{"compound": "K2Mg3SiP4", "space_group": "Ibam, orthorhombic", "method": "HSE06", "magnetic moment [Bohr magnetons per atom]": 0.00}
{"compound": "Pt2Au13", "space_group": "P-1, triclinic", "method": "r2SCAN", "magnetic moment [Bohr magnetons per atom]": 0.00}
{"compound": "Ca2FeReO6", "space_group": "P2_1/c, monoclinic", "method": "r2SCAN", "magnetic moment [Bohr magnetons per atom]": 0.30, "observed": "saturation moment per atom = 0.22 μB (double perovskite, 4.2 K, at 5 T)"}
{"compound": "U5O4S5", "space_group": "I4/mmm, tetragonal", "method": "PBEsol", "magnetic moment [Bohr magnetons per atom]": 0.79}
{"compound": "chalcopyrite MgSiAs2", "space_group": "I-42d", "method": "HSE06+D3", "magnetic moment [Bohr magnetons per atom]": 0.00}
{"compound": "KLuO2", "space_group": "R-3m, rhombohedral", "method": "r2SCAN+rVV10", "magnetic moment [Bohr magnetons per atom]": 0.00}
{"compound": "TiCo4Ga3", "space_group": "Im-3m, cubic", "method": "r2SCAN", "magnetic moment [Bohr magnetons per atom]": 0.00}
{"compound": "Sb2Se3", "space_group": "P-31m", "method": "r2SCAN", "magnetic moment [Bohr magnetons per atom]": 0.00}
{"compound": "CuGa7Al8Sb16", "space_group": "P1, triclinic", "method": "HSEsol", "magnetic moment [Bohr magnetons per atom]": 0.00}
{"compound": "Bi16Mg7PtO48", "space_group": "Fmmm, orthorhombic", "method": "r2SCANh", "magnetic moment [Bohr magnetons per atom]": 0.00}
{"compound": "La2Zn5Al", "space_group": "Amm2", "method": "r2SCAN", "magnetic moment [Bohr magnetons per atom]": 0.00}
{"compound": "Y4CdS2", "space_group": "Cmcm", "method": "PBEsol", "magnetic moment [Bohr magnetons per atom]": 0.00}
{"compound": "La2MgZrO6", "space_group": "P21/c", "method": "HSE06", "magnetic moment [Bohr magnetons per atom]": 0.00}
{"compound": "SrCeIr4Ge4", "space_group": "P4/mmm, tetragonal", "method": "r2SCAN", "remark": "the magnetic order is undecided", "magnetic moment [Bohr magnetons per atom]": 0.00}
{"compound": "L12 ScRh3", "method": "r2SCAN", "magnetic moment [Bohr magnetons per atom]": 0.00}
{"compound": "Y5P4S", "space_group": "I4/mmm", "method": "r2SCAN+rVV10", "magnetic moment [Bohr magnetons per atom]": 0.00}
{"compound": "Sr8Rh3RuO16", "space_group": "I-4, tetragonal", "method": "r2SCAN", "remark": "the magnetic order is undecided", "magnetic moment [Bohr magnetons per atom]": 0.17}
{"compound": "Y3MgZn4", "space_group": "R-3m", "method": "r2SCAN", "magnetic moment [Bohr magnetons per atom]": 0.00}
{"compound": "CaLaCu4", "space_group": "Immm", "method": "r2SCAN", "magnetic moment [Bohr magnetons per atom]": 0.00}
{"compound": "Ca23CrZr4O32", "space_group": "P2/m, monoclinic", "method": "r2SCAN0", "remark": "the magnetic order is undecided", "magnetic moment [Bohr magnetons per atom]": 0.07}
{"compound": "Heusler Ni2TiGa", "space_group": "Fm-3m", "method": "PBEsol", "magnetic moment [Bohr magnetons per atom]": 0.00}
{"compound": "V2RuPt", "space_group": "Cmmm", "method": "r2SCAN", "magnetic moment [Bohr magnetons per atom]": 0.00}
{"compound": "Ni2V4O9", "space_group": "Cc, monoclinic", "method": "r2SCAN", "magnetic moment [Bohr magnetons per atom]": 0.13}
{"compound": "LaAg2Ga3", "space_group": "P6/mmm, hexagonal", "method": "r2SCAN", "magnetic moment [Bohr magnetons per atom]": 0.00}